DFT (PBEsol) predicts that YHfNO2 [I212121, #24] (pressure: 5 GPa) has a calculated minimum direct energy gap of 2.891 eV.
r2SCAN meta-GGA gives Ti5Au7 [C2/m, #12] a net magnetization of 0.41 μ_B/atom.
DFT (PBEsol) predicts that C15 YCo2 ((111) biaxial strain, ε = -0.8%) has a density of states within about 0.2 eV of the Fermi energy of 1.326 states/eV per atom, a spin polarization near the Fermi level of -39.15 %, a max. atomic spin moment ms of 0.961 μ_B, a strain energy Es of 1.070 meV per atom and a mean in-plane stress σ∥ (positive = tensile) of -1.300 GPa.
PET-MAD-S 1.6 (machine-learned potential) gives GaAl4N2P3 [R3m] (+1.6% biaxial strain in the (10-10) plane) a strain energy Es of 5.687 meV per atom and a mean in-plane stress σ∥ (positive = tensile) of 3.450 GPa.
PET-OMat-S (machine-learned potential) gives Fe6IrPdAl8 [I4/mmm, #139] an E_form of -0.47 eV atom⁻¹.
WC gives SrLa2Ag3Au3 [P-62m, #189] (using the SrLa2Cu3Ag3 cell parameters) a density of states within about 0.2 eV of the Fermi energy of 0.591 states/eV per atom.
DFT (PBEsol) gives MgLaZn2In [C2, #5] an E_form of -0.35 eV atom⁻¹.
mBEEF predicts that InGaAl4N2As4 [C2/m, #12] (remark: doubtful: it includes the strain energy of another functional's geometry) has an E_form of -0.19 eV atom⁻¹.
PET-MAD-S 1.6 (machine-learned potential) predicts that La3Ni2S6 [I4/mmm, #139] has a B0 of 75 GPa.
PBEsol+SOC gives Ti3Ru4 [I4/mmm, #139] a density of states within about 0.2 eV of the Fermi energy of 1.102 states/eV per atom.
rev-vdW-DF2 predicts that SrCdSCl2 [P2/m, #10] has a hole effective mass mh* harmonically averaged over directions of 0.701 m_0.
r²SCAN+D4 gives B6NP5 [Pmm2] (-3% biaxial strain in the (001) plane) an electron effective mass of 0.37 m_0.
MACE-MPA-0 (machine-learned potential) predicts that Ta2W3C2N3 [P3m1] has a B0 of 312 GPa.
DFT (PBEsol) predicts that Ru2NiSi2 [P3m1] has a density of states within about 0.2 eV of the Fermi energy of 0.858 states/eV per atom.
DFT (PBEsol) gives ScHfN [P-6m2] (at 10 GPa) a density of states within about 0.2 eV of the Fermi energy of 0.352 states/eV per atom.
MACE-MPA-0 (machine-learned potential) gives HRhS2 [Pmn21, #31] (remark: doubtful: it includes the strain energy of another functional's geometry) an E_form of -0.33 eV atom⁻¹.
MACE-MPA-0 (machine-learned potential) gives Nb5W4 [I4/mmm, #139] (remark: without LO-TO splitting) a highest phonon wavenumber at q = 0 (without LO–TO splitting) of 236 cm-1.
MACE-MPA-0 (machine-learned potential) predicts that ScGaAl2O6 [P-3m1] has a lowest ω_opt(Γ) (< 0 if imaginary) of 110.7 cm-1.
N12 predicts that CdZnS2 [P4/mmm, #123] has a calculated electronic band gap of 0.00 eV.
vdW-DF3-opt2 predicts that CaAl2SnO6 [P-3m1] has an electron effective mass of 0.32 m_0.
HSE06+BSE predicts that SiH4 [C2/c, #15] has a median ħω of optical transitions of 6.989 eV.
r2SCAN meta-GGA predicts that CdZnTe2 [P3m1, #156] has a calculated electronic band gap of 1.23 eV.
r2SCAN meta-GGA gives LaAu2CdGa2 [P-3m1, #164] (+3% uniaxial strain parallel to [0001]) a unit-cell edge length a of 4.440 angstrom, a cell length c of 7.537 angstrom, a volumetric mass density of 10.13 g/cm³, an average nearest-neighbor distance ⟨dNN⟩ of 2.757 angstrom, a smallest first-neighbour distance of lanthanum of 3.280 angstrom and a distance from lanthanum to the furthest atom in its first coordination sphere of 3.768 angstrom.
r2SCAN meta-GGA predicts that TaNbCo [P4/nbm, #125] has a calculated electronic band gap of 0.00 eV.